Simulation summary

At the r2SCAN+rVV10 level, AgAsS2 (R-3, no. 148) shows a formation energy from the elements of -0.2 eV atom⁻¹.